Computed values

Q: What does r2SCAN meta-GGA give for carbon diffusion along the CSL heterointerface of Cu(111) and O-terminated low-quartz SiO2(0001) (4:1 lattice match, 0° rotation, strains of 2.8% and 2.8% in SiO2) (remark: this method missed its lab check; an idealized interface)?
A: The C_i migration barrier, [-101] direction is 0.40 eV and the C_i migration barrier, [1-21] direction is 0.40 eV.

Q: What does GGA-PBEsol give for C diffusion along the coincidence interface of Cu(111) with N-terminated wurtzite AlN(000-1) (matched at 13:9 surface cells, rotated by 13.9°, AlN strained by -2.2% and -2.2%) (remark: the same calculation in r2SCAN missed its lab check; an idealized interface; the cell's two interfaces act on each other across the thin layer)?
A: The C_i migration barrier, [-101] direction is 0.67 eV and the C_i migration barrier, [1-21] direction is 0.67 eV.

Q: What does GGA-PBEsol give for C diffusion along the Σ7 (21-30)[0001] symmetric tilt grain boundary in hcp Ru (remark: the same calculation in r2SCAN missed its lab check)?
A: The C_i migration barrier, [0001] direction is 0.79 eV and the C_i migration barrier, [4-510] direction is 1.94 eV.

Q: What does RPBE give for C diffusion along the Σ13 (510)[001] symmetric tilt grain boundary in fcc Cu (remark: the same calculation in r2SCAN missed its lab check)?
A: The C_i migration barrier, [001] direction is 0.53 eV and the C_i migration barrier, [1-50] direction is 1.24 eV.